First-principles data

[r2SCAN+rVV10] C₁₇H₁₇BrN₂ in P-1, triclinic: valence-band separation E_v1 − E_v2 = 0.00 eV
[r²SCAN] PbGe(BO₃)₂ in R-3, rhombohedral: valence-band separation E_v1 − E_v2 = 0.70 eV
[r²SCAN] SrSi₆N₈ in Imm2, orthorhombic: valence-band separation E_v1 − E_v2 = 0.43 eV
[r2SCAN+rVV10] Pb₂SnAs₂S₆ in P-3, trigonal: valence-band separation E_v1 − E_v2 = 1.14 eV
[r²SCAN] Rb4Mg3H10 in Cmce: valence-band separation E_v1 − E_v2 = 0.00 eV
[r2SCAN+rVV10] LaIn3Se6 in P21/m: valence-band separation E_v1 − E_v2 = 0.32 eV
[r²SCAN] AgTcO₄Br in C2/m, monoclinic: valence-band separation E_v1 − E_v2 = 0.30 eV
[r2SCAN+rVV10] K₂CdBrCl₃ in Immm, orthorhombic: valence-band separation E_v1 − E_v2 = 0.15 eV